{"formula": "zinc-blende GaP", "sg": "F-43m, #216", "case": "Si-Te pair (Si_{Ga}–Te_{P}), defect charge of 0", "xc": "r2SCAN meta-GGA", "remark": "such values missed their lab check, which had only other elements; one k-point can split like atoms by about 0.3 eV", "initial-state P 2p core-level binding-energy shift relative to the perfect crystal, averaged over 3 atoms 2.5 Å from the defect center [eV]": 0.06, "initial-state Ga 2p core-level binding-energy shift relative to the perfect crystal, averaged over 3 atoms 3.8 Å from the defect center [eV]": 0.14, "initial-state Ga 2p core-level binding-energy shift relative to the perfect crystal, averaged over 2 atoms 3.9 Å from the defect center [eV]": 0.08, "initial-state Ga 2p core-level binding-energy shift relative to the perfect crystal, averaged over 3 atoms 4.1 Å from the defect center [eV]": -0.15, "initial-state P 2p core-level binding-energy shift relative to the perfect crystal, averaged over 3 atoms 4.8 Å from the defect center [eV]": -0.05, "initial-state P 2p core-level binding-energy shift relative to the perfect crystal, averaged over 2 atoms 6.2 Å from the defect center [eV]": -0.12}
{"formula": "intermediate of the gas-phase ligand exchange Ni(CH2CHCH2)Cp + Al(C2H5)3 → Ni(C2H5)Cp + Al(CH2CHCH2)(C2H5)2", "case": "singlet state, after bond formation but before bond cleavage", "xc": "PW6B95-D3(BJ)//ωB97X-D3(BJ)", "remark": "not checked against measurements", "relative enthalpy at 298 K (vs. separated reactants) [kJ/mol]": -18.3}